First-principles data

| Compound | Symmetry | System | Method | Calculated band gap [eV] |
|---|---|---|---|---|
| RbMo3Se3(0001) | P63/m | 4.5 Å thin film | r²SCAN+D3(BJ)-ATM | 0.23 |
| Pd2Cu7(11-20) | P-31m | 4.5 Å thin film | hybrid DFT (HSE06) | 0.00 |